HSE06 (relaxed in HSE06) predicts that O-site Cl in amorphous In-Ga mixed oxide ([In]:[Ga] = 1:2) (at an O site originally bonded to Ga at 1.88 Å, Ga at 1.94 Å, Ga at 2.03 Å, Ga at 2.07 Å) (remark: a learned potential made the glass; not checked against measurements; one site in one model; includes a lasting rearrangement of the glass) has a reaction energy of filling the O vacancy (negative if favourable) (from ½Cl2, charge 0 when empty and +1 when filled, Fermi level at the conduction band minimum) of -0.28 eV and a reaction energy of filling the O vacancy (negative if favourable) (from ½Cl2, charge +2 when empty and +1 when filled, Fermi level at the conduction band minimum) of -0.63 eV.
r2SCAN gives fluorine incorporated in place of oxygen in the amorphous InGaZnO₄ network (at an O site originally bonded to Zn at 1.91 Å, In at 2.16 Å, In at 2.16 Å, In at 2.29 Å) (remark: a learned potential made the glass; not checked against measurements; one site in one model) a reaction energy of filling the O vacancy (negative if favourable) (from ½F2, charge 0 when empty and +1 when filled, Fermi level at the conduction band minimum) of -4.81 eV and a reaction energy of filling the O vacancy (negative if favourable) (from ½F2, charge +2 when empty and +1 when filled, Fermi level at the conduction band minimum) of -5.32 eV.
DD-PBE0 predicts that F_O in amorphous In-Ga-Zn-O (In:Ga:Zn = 1:3:2) (at an O site originally bonded to Ga at 1.85 Å, In at 2.09 Å, In at 2.09 Å) (remark: a learned potential made the glass; not checked against measurements; one site in one model) has a reaction energy of filling the O vacancy (negative if favourable) (from ½F2, charge 0 when empty and +1 when filled, Fermi level at the conduction band minimum) of -3.51 eV and a reaction energy of filling the O vacancy (negative if favourable) (from ½F2, charge +2 when empty and +1 when filled, Fermi level at the conduction band minimum) of -4.63 eV.
HSE06 (relaxed in HSE06) predicts that F_O in amorphous In-Ga-Zn-O (In:Ga:Zn = 2:1:3) (at an O site originally bonded to In at 2.15 Å, In at 2.18 Å, In at 2.22 Å, In at 2.28 Å) (remark: a learned potential made the glass; not checked against measurements; one site in one model) has a reaction energy of filling the O vacancy (negative if favourable) (from ½F2, charge +2 when empty and +1 when filled, Fermi level at the conduction band minimum) of -3.91 eV.
HSE06 predicts that fluorine incorporated in place of oxygen in the amorphous In₂O₃ network (at an O site originally bonded to In at 2.12 Å, In at 2.15 Å, In at 2.17 Å, In at 2.47 Å) (remark: a learned potential made the glass; not checked against measurements; one site in one model) has a reaction energy of filling the O vacancy (negative if favourable) (from ½F2, charge 0 when empty and +1 when filled, Fermi level at the conduction band minimum) of -4.69 eV and a reaction energy of filling the O vacancy (negative if favourable) (from ½F2, charge +2 when empty and +1 when filled, Fermi level at the conduction band minimum) of -3.91 eV.
HSE06 (relaxed in HSE06) gives O-site N in amorphous Ga-Zn mixed oxide ([Ga]:[Zn] = 1:1) (at an O site originally bonded to Ga at 1.83 Å, Ga at 1.84 Å, Zn at 1.98 Å) (remark: a learned potential made the glass; not checked against measurements, and a related check on crystals missed; one site in one model) a reaction energy of filling the O vacancy (negative if favourable) (from ½N2, charge 0 when empty and -1 when filled, Fermi level at the conduction band minimum) of -1.08 eV and a reaction energy of filling the O vacancy (negative if favourable) (from ½N2, charge +2 when empty and -1 when filled, Fermi level at the conduction band minimum) of -3.09 eV.
r2SCAN predicts that N_O in amorphous In-Ga-Zn-O (In:Ga:Zn = 5:1:3) (at an O site originally bonded to Ga at 1.79 Å, Zn at 1.88 Å, In at 2.10 Å) (remark: a learned potential made the glass; not checked against measurements, and a related check on crystals missed; one site in one model) has a reaction energy of filling the O vacancy (negative if favourable) (from ½N2, charge 0 when empty and -1 when filled, Fermi level at the conduction band minimum) of 1.66 eV and a reaction energy of filling the O vacancy (negative if favourable) (from ½N2, charge +2 when empty and -1 when filled, Fermi level at the conduction band minimum) of 2.73 eV.
HSE06 gives N_O in amorphous In-Ga-Zn-O (In:Ga:Zn = 5:1:6) (at an O site originally bonded to Ga at 1.84 Å, In at 2.06 Å, In at 2.16 Å) (remark: a learned potential made the glass; not checked against measurements, and a related check on crystals missed; one site in one model) a reaction energy of filling the O vacancy (negative if favourable) (from ½N2, charge 0 when empty and -1 when filled, Fermi level at the conduction band minimum) of 1.34 eV and a reaction energy of filling the O vacancy (negative if favourable) (from ½N2, charge +2 when empty and -1 when filled, Fermi level at the conduction band minimum) of 0.62 eV.
HISS gives O-site N in amorphous Ga-Zn mixed oxide ([Ga]:[Zn] = 1:5) (at an O site originally bonded to Zn at 1.93 Å, Zn at 1.95 Å, Zn at 1.95 Å, Zn at 2.02 Å) (remark: a learned potential made the glass; not checked against measurements, and a related check on crystals missed; one site in one model) a reaction energy of filling the O vacancy (negative if favourable) (from ½N2, charge 0 when empty and -1 when filled, Fermi level at the conduction band minimum) of -0.79 eV and a reaction energy of filling the O vacancy (negative if favourable) (from ½N2, charge +2 when empty and -1 when filled, Fermi level at the conduction band minimum) of -3.49 eV.
DD-PBE0 gives F on O's site in amorphous In-Ga-Zn oxide (In:Ga:Zn = 3:1:1) (at an O site originally bonded to Ga at 1.86 Å, Zn at 2.06 Å, In at 2.34 Å, In at 2.48 Å) (remark: a learned potential made the glass; not checked against measurements; one site in one model) a reaction energy of filling the O vacancy (negative if favourable) (from ½F2, charge 0 when empty and +1 when filled, Fermi level at the conduction band minimum) of -4.89 eV and a reaction energy of filling the O vacancy (negative if favourable) (from ½F2, charge +2 when empty and +1 when filled, Fermi level at the conduction band minimum) of -3.69 eV.
HSE06 (relaxed in HSE06) predicts that O-site F in amorphous In-Ga mixed oxide ([In]:[Ga] = 3:1) (at an O site originally bonded to Ga at 1.93 Å, Ga at 1.93 Å, In at 2.13 Å) (remark: a learned potential made the glass; not checked against measurements; one site in one model) has a reaction energy of filling the O vacancy (negative if favourable) (from ½F2, charge 0 when empty and +1 when filled, Fermi level at the conduction band minimum) of -4.43 eV and a reaction energy of filling the O vacancy (negative if favourable) (from ½F2, charge +2 when empty and +1 when filled, Fermi level at the conduction band minimum) of -3.45 eV.
HSE06 predicts that F_O in amorphous In-Ga-Zn-O (In:Ga:Zn = 3:2:1) (at an O site originally bonded to Ga at 1.86 Å, Ga at 1.95 Å, In at 2.15 Å) (remark: a learned potential made the glass; not checked against measurements; one site in one model; includes a lasting rearrangement of the glass) has a reaction energy of filling the O vacancy (negative if favourable) (from ½F2, charge 0 when empty and +1 when filled, Fermi level at the conduction band minimum) of -5.10 eV and a reaction energy of filling the O vacancy (negative if favourable) (from ½F2, charge +2 when empty and +1 when filled, Fermi level at the conduction band minimum) of -4.47 eV.
HSE06 (relaxed in HSE06) predicts that N on O's site in amorphous In-Ga oxide (In:Ga = 2:1) (at an O site originally bonded to Ga at 1.83 Å, In at 2.03 Å, In at 2.11 Å) (remark: a learned potential made the glass; not checked against measurements, and a related check on crystals missed; one site in one model) has a reaction energy of filling the O vacancy (negative if favourable) (from ½N2, charge 0 when empty and -1 when filled, Fermi level at the conduction band minimum) of 0.88 eV and a reaction energy of filling the O vacancy (negative if favourable) (from ½N2, charge +2 when empty and -1 when filled, Fermi level at the conduction band minimum) of 1.18 eV.
HSE06 predicts that F on O's site in amorphous In-Zn oxide (In:Zn = 1:1) (mean over sites) (remark: a learned potential made the glass; not checked against measurements; the sites that gave a value needn't be typical) has a reaction energy of filling the O vacancy (negative if favourable) (from ½F2, charge 0 when empty and +1 when filled, Fermi level at the conduction band minimum) of -4.52 eV.
HISS predicts that O-site F in amorphous Ga-Zn mixed oxide ([Ga]:[Zn] = 5:1) (at an O site originally bonded to Ga at 1.84 Å, Ga at 1.92 Å, Ga at 1.96 Å) (remark: a learned potential made the glass; not checked against measurements; one site in one model) has a reaction energy of filling the O vacancy (negative if favourable) (from ½F2, charge 0 when empty and +1 when filled, Fermi level at the conduction band minimum) of -4.34 eV and a reaction energy of filling the O vacancy (negative if favourable) (from ½F2, charge +2 when empty and +1 when filled, Fermi level at the conduction band minimum) of -5.32 eV.
HISS gives O-site F in amorphous In-Zn mixed oxide ([In]:[Zn] = 2:1) (at an O site originally bonded to Zn at 1.98 Å, In at 2.12 Å, In at 2.12 Å, In at 2.59 Å) (remark: a learned potential made the glass; not checked against measurements; one site in one model) a reaction energy of filling the O vacancy (negative if favourable) (from ½F2, charge 0 when empty and +1 when filled, Fermi level at the conduction band minimum) of -6.09 eV and a reaction energy of filling the O vacancy (negative if favourable) (from ½F2, charge +2 when empty and +1 when filled, Fermi level at the conduction band minimum) of -5.04 eV.
HSE06 predicts that N_O in amorphous In-Ga-Zn-O (In:Ga:Zn = 1:1:4) (at an O site originally bonded to Ga at 1.84 Å, Zn at 1.99 Å, In at 2.18 Å, Zn at 2.25 Å) (remark: a learned potential made the glass; not checked against measurements, and a related check on crystals missed; one site in one model) has a reaction energy of filling the O vacancy (negative if favourable) (from ½N2, charge 0 when empty and -1 when filled, Fermi level at the conduction band minimum) of -0.15 eV and a reaction energy of filling the O vacancy (negative if favourable) (from ½N2, charge +2 when empty and -1 when filled, Fermi level at the conduction band minimum) of -0.57 eV.
HSE06 (relaxed in HSE06) predicts that O-site Cl in amorphous In-Ga mixed oxide ([In]:[Ga] = 1:5) (at an O site originally bonded to Ga at 1.83 Å, Ga at 1.95 Å, Ga at 1.95 Å) (remark: a learned potential made the glass; not checked against measurements; one site in one model) has a reaction energy of filling the O vacancy (negative if favourable) (from ½Cl2, charge 0 when empty and +1 when filled, Fermi level at the conduction band minimum) of -2.09 eV and a reaction energy of filling the O vacancy (negative if favourable) (from ½Cl2, charge +2 when empty and +1 when filled, Fermi level at the conduction band minimum) of -2.15 eV.
r2SCAN predicts that Cl_O in amorphous In-Ga-Zn-O (In:Ga:Zn = 1:4:1) (at an O site originally bonded to Ga at 1.91 Å, Zn at 1.92 Å, In at 2.44 Å) (remark: a learned potential made the glass; not checked against measurements; one site in one model) has a reaction energy of filling the O vacancy (negative if favourable) (from ½Cl2, charge 0 when empty and +1 when filled, Fermi level at the conduction band minimum) of -2.77 eV and a reaction energy of filling the O vacancy (negative if favourable) (from ½Cl2, charge +2 when empty and +1 when filled, Fermi level at the conduction band minimum) of -2.13 eV.
r2SCAN gives O-site N in amorphous In-Zn mixed oxide ([In]:[Zn] = 1:2) (at an O site originally bonded to Zn at 1.86 Å, Zn at 1.90 Å, Zn at 1.90 Å) (remark: a learned potential made the glass; not checked against measurements, and a related check on crystals missed; one site in one model) a reaction energy of filling the O vacancy (negative if favourable) (from ½N2, charge 0 when empty and -1 when filled, Fermi level at the conduction band minimum) of 1.35 eV and a reaction energy of filling the O vacancy (negative if favourable) (from ½N2, charge +2 when empty and -1 when filled, Fermi level at the conduction band minimum) of 1.34 eV.
r2SCAN gives Cl_O in amorphous In-Ga-Zn-O (In:Ga:Zn = 2:3:1) (at an O site originally bonded to Ga at 1.85 Å, Ga at 2.02 Å, In at 2.09 Å) (remark: a learned potential made the glass; not checked against measurements; one site in one model) a reaction energy of filling the O vacancy (negative if favourable) (from ½Cl2, charge 0 when empty and +1 when filled, Fermi level at the conduction band minimum) of -1.97 eV and a reaction energy of filling the O vacancy (negative if favourable) (from ½Cl2, charge +2 when empty and +1 when filled, Fermi level at the conduction band minimum) of -1.25 eV.
r2SCAN gives F_O in amorphous In-Ga-Zn-O (In:Ga:Zn = 1:1:2) (at an O site originally bonded to Zn at 1.92 Å, Zn at 1.95 Å, In at 2.11 Å) (remark: a learned potential made the glass; not checked against measurements; one site in one model) a reaction energy of filling the O vacancy (negative if favourable) (from ½F2, charge 0 when empty and +1 when filled, Fermi level at the conduction band minimum) of -4.49 eV and a reaction energy of filling the O vacancy (negative if favourable) (from ½F2, charge +2 when empty and +1 when filled, Fermi level at the conduction band minimum) of -4.42 eV.
HISS gives N_O in amorphous In-Ga-Zn-O (In:Ga:Zn = 1:2:1) (at an O site originally bonded to Ga at 1.84 Å, Ga at 1.87 Å, Zn at 2.33 Å) (remark: a learned potential made the glass; not checked against measurements, and a related check on crystals missed; one site in one model) a reaction energy of filling the O vacancy (negative if favourable) (from ½N2, charge 0 when empty and -1 when filled, Fermi level at the conduction band minimum) of 0.04 eV and a reaction energy of filling the O vacancy (negative if favourable) (from ½N2, charge +2 when empty and -1 when filled, Fermi level at the conduction band minimum) of -0.90 eV.
DD-PBE0 predicts that N_O in amorphous In-Ga-Zn-O (In:Ga:Zn = 4:1:1) (at an O site originally bonded to Ga at 1.98 Å, In at 2.11 Å, In at 2.23 Å, In at 2.43 Å) (remark: a learned potential made the glass; not checked against measurements, and a related check on crystals missed; one site in one model) has a reaction energy of filling the O vacancy (negative if favourable) (from ½N2, charge +2 when empty and -1 when filled, Fermi level at the conduction band minimum) of 0.49 eV.
HISS gives Cl on O's site in amorphous In-Ga oxide (In:Ga = 1:1) (at an O site originally bonded to Ga at 1.83 Å, In at 2.11 Å, In at 2.16 Å) (remark: a learned potential made the glass; not checked against measurements; one site in one model) a reaction energy of filling the O vacancy (negative if favourable) (from ½Cl2, charge 0 when empty and +1 when filled, Fermi level at the conduction band minimum) of -1.95 eV and a reaction energy of filling the O vacancy (negative if favourable) (from ½Cl2, charge +2 when empty and +1 when filled, Fermi level at the conduction band minimum) of -3.51 eV.
HSE06 (relaxed in HSE06) predicts that F on O's site in amorphous Ga2O3 (mean over sites) (remark: a learned potential made the glass; not checked against measurements) has a reaction energy of filling the O vacancy (negative if favourable) (from ½F2, charge 0 when empty and +1 when filled, Fermi level at the conduction band minimum) of -3.57 eV and a reaction energy of filling the O vacancy (negative if favourable) (from ½F2, charge +2 when empty and +1 when filled, Fermi level at the conduction band minimum) of -5.27 eV.
DD-PBE0 predicts that N_O in amorphous In-Ga-Zn-O (In:Ga:Zn = 4:2:3) (at an O site originally bonded to Ga at 1.83 Å, Zn at 2.03 Å, In at 2.18 Å) (remark: a learned potential made the glass; not checked against measurements, and a related check on crystals missed; one site in one model) has a reaction energy of filling the O vacancy (negative if favourable) (from ½N2, charge 0 when empty and -1 when filled, Fermi level at the conduction band minimum) of -0.21 eV and a reaction energy of filling the O vacancy (negative if favourable) (from ½N2, charge +2 when empty and -1 when filled, Fermi level at the conduction band minimum) of -0.91 eV.
DD-PBE0 gives F on O's site in amorphous In-Ga-Zn oxide (In:Ga:Zn = 10:1:1) (at an O site originally bonded to In at 2.07 Å, In at 2.10 Å, In at 2.16 Å) (remark: a learned potential made the glass; not checked against measurements; one site in one model) a reaction energy of filling the O vacancy (negative if favourable) (from ½F2, charge 0 when empty and +1 when filled, Fermi level at the conduction band minimum) of -4.59 eV and a reaction energy of filling the O vacancy (negative if favourable) (from ½F2, charge +2 when empty and +1 when filled, Fermi level at the conduction band minimum) of -4.52 eV.
HSE06 gives O-site F in amorphous Ga-Zn mixed oxide ([Ga]:[Zn] = 1:2) (at an O site originally bonded to Ga at 1.89 Å, Zn at 1.96 Å, Zn at 2.01 Å, Zn at 2.02 Å) (remark: a learned potential made the glass; not checked against measurements; one site in one model) a reaction energy of filling the O vacancy (negative if favourable) (from ½F2, charge 0 when empty and +1 when filled, Fermi level at the conduction band minimum) of -4.27 eV and a reaction energy of filling the O vacancy (negative if favourable) (from ½F2, charge +2 when empty and +1 when filled, Fermi level at the conduction band minimum) of -4.81 eV.
HISS gives N_O in amorphous In-Ga-Zn-O (In:Ga:Zn = 2:1:1) (at an O site originally bonded to Zn at 1.99 Å, Zn at 2.02 Å, In at 2.15 Å, In at 2.17 Å) (remark: a learned potential made the glass; not checked against measurements, and a related check on crystals missed; one site in one model) a reaction energy of filling the O vacancy (negative if favourable) (from ½N2, charge 0 when empty and -1 when filled, Fermi level at the conduction band minimum) of -0.58 eV and a reaction energy of filling the O vacancy (negative if favourable) (from ½N2, charge +2 when empty and -1 when filled, Fermi level at the conduction band minimum) of -1.88 eV.